DFT results

Zn2SnO4 (P4122) with W on 12.5% of the Zn sites (3.1×10²¹ cm⁻³), periodic array of neutral dopants, site beside 6 O, at the undoped r2SCAN lattice, site symmetry 2, no spin-orbit coupling by HSE06 on r2SCAN geometries (remark: not checked against measurements; the valence band edge is ill-defined) → shift on doping of the fourth-lowest level into which the valence band edge splits (majority spin) 9.481 eV, spectral weight of the fourth-lowest level into which the valence band edge splits (majority spin) 7 %
β-Ga2O3 in C2/m, #12, complex of a vacancy on the Ga sublattice and Ca on the Ga site, on the Ga site with 4 O neighbours at a mean 1.84 Å and the Ga site with 6 O neighbours at a mean 2.00 Å, net spin 0 μB at charge -2 and 1 μB at charge -3, in a metastable form at charge -2 by HISS (remark: one charge is never the lowest (negative U); may be a broken-symmetry spin state; the pair isn't bound at some charges; an unsure charge correction; such values missed their lab check) → reorganization energy in charge state -2, from the optimized geometry of charge state -3 1.42 eV, Huang-Rhys parameter for charge state -2, from the relaxed geometry of charge state -3 35, effective vibrational energy ħΩ of the charge -2 state along the -2/-3 configuration coordinate 37 meV, reorganization energy in charge state -3, from the optimized geometry of charge state -2 1.53 eV, Huang-Rhys parameter for charge state -3, from the relaxed geometry of charge state -2 34, effective vibrational energy ħΩ of the charge -3 state along the -2/-3 configuration coordinate 41 meV
an intermediate of the gas-phase ligand exchange NbBr5 + Al(N(CH3)2)3 → Nb(N(CH3)2)Br4 + Al(N(CH3)2)2Br, singlet, with both the old and the new bonds by PBE0-D3(BJ)//ωB97X-D3(BJ) (remark: not checked against measurements) → ΔH(298 K) relative to separated reactants -130.4 kJ mol⁻¹
amorphous SiO2 with a surface OH density of 4.1 nm⁻², band of the skeletal bend at CH bonded to two C and Ru (mixed with the bend of CH bonded to two C and Ru; skeletal bend at Ru bonded to five C and two O; one mode per cell) at the reacting site before the step O-H* + O-Ru(EtCp)* → (O)2Ru* + EtCpH (earlier: Ru(EtCp)(dmpd) binds at O-H and loses dmpd as Hdmpd; dmpd = 2,4-dimethylpentadienyl), 1.5 nm² cell by DFT (PBEsol) (remark: such values missed their lab check in r2SCAN+rVV10; one small patch, and a learned potential made the glass) → band position (harmonic approximation) 799 1/cm
In2O3 (Ia-3) with F on 1.04% of the O sites (4.8×10²⁰ cm⁻³), periodic array of neutral dopants, at the undoped r2SCAN lattice, no spin-orbit coupling by LAK on r2SCAN geometries (remark: not checked against measurements) → n/N_D 1
clean GaAs (110), reaction PH3(g) → PH2* + H* (dissociative adsorption; PH2 goes to the Ga atom and H to the As atom) at two top atoms that face each other across a trough (bare Ga and bare As), 1.35 nm² cell by r2SCAN+rVV10 (remark: not checked against measurements) → reactant adsorption energy (negative if bound) -0.82 eV, reaction energy relative to the separated reactants -0.28 eV
the gas-phase oxidative addition Ru(Me-amd)2(CO) + CH3OH → RuH(Me-amd)2(CH3O)(CO), Me-amd: N,N'-dimethylacetamidinate by transition-state theory with Eckart tunneling on ωB97M-V//ωB97X-D3(BJ) (remark: this method missed its lab check on rates; part of the path wasn't followed, so the barrier may be higher; may be far slower at low pressure) → log₁₀ of the rate coefficient in cm³ molecule⁻¹ s⁻¹ at 100 °C in the high-pressure limit -26.3, log₁₀ of the rate coefficient in cm³ molecule⁻¹ s⁻¹ at 200 °C in the high-pressure limit -23.9, log₁₀ of the rate coefficient in cm³ molecule⁻¹ s⁻¹ at 300 °C in the high-pressure limit -22.3, log₁₀ of the rate coefficient in cm³ molecule⁻¹ s⁻¹ at 400 °C in the high-pressure limit -21.2
zinc blende Si0.5Ge0.5, complex of P on the Si site and P on the Ge site, an ordered alloy, charge +1, spin 1/2, about C3v symmetry, nucleus: Ge with 1 P at 2.38 Å and 3 Si at 2.39 to 2.41 Å, 2.38 Å from the atom with the most spin, mean of 3 alike by r2SCAN on HSE06 geometries → local spin population from Voronoi analysis 0.020 electrons
oxidation of the Zn–Se bond in the ZnSe cluster model Zn(OH)(H2O)2-SeH by Br2 in aqueous solution, 3 further explicit waters, etchant at 1 mol/L, multistep oxidation by PBE0-D3(BJ)/SMD//B3LYP-D4 (remark: this method missed its lab check; the metal has fewer neighbors than in many solids, so may react far more easily than its film; the metal may hold too few waters; ωB97M-V's barriers on metals are below measured ones) → ΔG‡ at 25 °C (maximum rise in G from the reactants or any prior minimum) 21.0 kJ mol⁻¹, log10 of the Eyring rate constant per bond (s⁻¹) at 25 °C and 1 M etchant 9.1
clean Cu(100) surface, intact adsorbed SiMe3Cl, coverage 0.99 per nm² by r2SCAN on r2SCAN+rVV10 geometries → work function of the adsorbate-covered surface 3.56 eV
TiN(111) where the next N layer is entirely NH, reaction N-TiF3* + NH3 → N-TiF2(NH2)* + HF (co-reactant's ligand exchange; following N-H* + TiF4 → N-TiF3* + HF; the grafted Ti is bonded to one N of the surface), 0.93 nm² cell by transition-state theory on rev-vdW-DF2//r2SCAN+rVV10 (remark: r2SCAN+rVV10 missed its lab check on barriers; the products lie above the transition state) → log10 of the number of barrier crossings per second per free site from the gas at 1 Torr, 100 °C -8.4, log10 of the number of barrier crossings per second per free site from the gas at 1 Torr, 200 °C -6.3, log10 of the number of barrier crossings per second per free site from the gas at 1 Torr, 300 °C -4.8, log10 of the number of barrier crossings per second per free site from the gas at 1 Torr, 400 °C -3.8, log10(k/s⁻¹) from the adsorbed state at 100 °C -1.6, log10(k/s⁻¹) from the adsorbed state at 200 °C 1.4
decomposition of Si3H8* to SiH3SiH2SiH2* + H* over Co/Si-terminated CoSi(100) in the presence of coadsorbed PF3 (4.3 nm⁻²), 1.17 nm² cell by harmonic transition-state theory on rev-vdW-DF2 (remark: this method missed its lab check on clean surfaces' barriers; an adsorbed state may be short-lived) → log10 k_b (s⁻¹ per site, unit coverages) at 300 °C 12.1
bare Ir(111), surface Ir atom (bonded to H and 9 Ir, and to N of the adsorbate; 0.1 Å above the adsorbate-free surface's top heavy atom) beside the adsorbed product of the step NMe2* → MeN=CH2* + H* (earlier: NMe2 is adsorbed alone), coverage 0.98 per nm² by r2SCAN ΔSCF on r2SCAN+rVV10 geometries (remark: its lab check passed, but had no case like this; the product may have lower forms) → Ir 4f7/2 core-level binding energy relative to E_F (calibrated against one experimental peak) 60.67 eV, XPS chemical shift of Ir 4f7/2 from the substrate component -0.14 eV, initial-state contribution to the Ir 4f7/2 core-level shift relative to the substrate peak -0.25 eV, Ir 4f7/2 XPS shift due to final-state effects, measured from the substrate's own peak 0.11 eV
amorphous gallium zinc oxide with an atomic Ga:Zn ratio of 5:1, Zn atom (bonded to 4 O; to 5 O without the defect; 2.27 Å from the defect) at an O vacancy (charge 0; the missing O was bonded to 2 Ga and 1 Zn; nearest metals Ga at 1.4 Å, Ga at 1.6 Å, Zn at 2.3 Å, Ga at 2.8 Å and Ga at 3.2 Å) by HSE06 on r2SCAN geometries (remark: such values missed their lab check; a learned potential made the glass) → ⁶⁷Zn C_Q 24.3 MHz
wurtzite AlN(0001) film sandwiched between Ti-terminated TiN(111) electrodes under short-circuit conditions, 8 cation planes thick, rock-salt TiN strained to fit the film, abrupt single-domain model, with 2/3 N added for each outermost cation at its top interface, polarized away from the top interface by RPBE on r2SCAN+rVV10 geometries (remark: the same calculation in HSE06 missed its lab check; an electrode reconstructed) → electron Schottky barrier height with polarization pointing away from the interface 2.75 eV, Φ_n (P pointing toward the interface) 2.20 eV, p-type SBH (polarization away from the interface) 1.57 eV, hole Schottky barrier height with polarization pointing toward the interface 2.12 eV
the reaction Si3H8* + Cl* → SiH3SiH2SiH2* + HCl* on Si-terminated NiSi2(111) precovered with 8.7 Cl per nm², 1.15 nm² cell by RPBE//rev-vdW-DF2 (remark: the barrier may be too high, as the path starts above the reactants' lowest state; the surface itself rearranges; the layer rearranges into a higher form than its reference, and a lower one may exist; only an estimate, as no saddle converged) → change in transition-state energy from the clean surface, with both energies relative to the gas 3.43 eV
amorphous multicomponent oxide with In, Ga and Zn cations in a mole ratio of 3:2:1, Zn atom (with a share of the trapped electrons; neighbours O at 1.96, 2.01 and 2.15 Å; nearest metal Ga at 2.70 Å; 2.2 Å from the defect) at interstitial H (charge -1; as a hydroxyl; nearest metals Zn at 2.2 Å, Zn at 2.4 Å, Zn at 2.5 Å, In at 3.0 Å and In at 3.1 Å) by HSE06 on r2SCAN geometries (remark: such values missed their lab check; a learned potential made the glass; the structure isn't a minimum in HSE06; it may ionize in a larger cell; metals trap two of the electrons, and in HSE06 such forms are almost never as stable as charge +1) → ⁶⁷Zn C_Q 23.2 MHz, η (EFG) 0.36
the reaction Ru(C2H5)Cp(CO)2* → Ru(CH3CH)Cp(CO)2* + H* on Ru(0001) precovered with 5.0 O per nm², 1.59 nm² cell by rev-vdW-DF2 (remark: this method missed its lab check on clean surfaces' barriers) → activation energy from the adsorbed reactant 0.50 eV
CaNiIn4 in Cmcm, #63 by LAK (remark: not checked against measurements) → ballistic conductance per unit area across the (111) plane 0.520 ×10¹⁵ S/m², mean ballistic G/A, averaged over all planes 0.459 ×10¹⁵ S/m²
Mo3Si in Pm-3n, #223, Os on the Mo site by optB86b-vdW on r2SCAN geometries (remark: not checked against measurements) → heat of solution of osmium (references: bulk Os and bulk Mo) 0.90 eV
a shorted capacitor of polar (Pca21) Hf0.5Zr0.5O2 (111) between Pt(111) electrodes, 6 cation planes thick, ordered alloy, fcc Pt strained to fit the film, abrupt single-domain model, polarization counted from cubic fluorite, with Y in place of all the outermost cations and 1/2 O removed for each outermost cation at its top interface, polarized away from the top interface, at the interface that the polarization points toward by r2SCAN+rVV10 (remark: not checked against measurements) → interfacial Zr–Pt contact density (Zr in the film, Pt in the electrode) 13.3 per nm², minimum d(Zr–Pt) across the interface (film Zr, electrode Pt) 2.90 angstrom, average length of interfacial contacts between Zr atoms of the film and Pt atoms of the electrode 3.29 angstrom
an O vacancy holding one H in amorphous In-Sc oxide (In:Sc = 5:1), mean over sites by HISS (remark: a learned potential made the glass; not checked against measurements; in r2SCAN it would probably ionise first at some sites) → lowest single-hop barrier from metal-bound H to hydroxyl, charge state +1 1.64 eV
gas-phase ion-pair formation e⁻ + MgCp(CF3) → Mg(CF3)⁺ + Cp⁻ + e⁻ by B2GP-PLYP-D3(BJ)//ωB97X-D3(BJ) (remark: not checked against measurements) → E_th (thermochemical, 0 K) 9.37 eV
Al2Te3 monolayer (α-In2Se3 prototype), in a form that is polar, but stacked as AbBaC, on the polar form's lattice by r2SCAN meta-GGA (remark: not checked against measurements) → ΔE relative to the polar phase 2.33 meV per 5-atom cell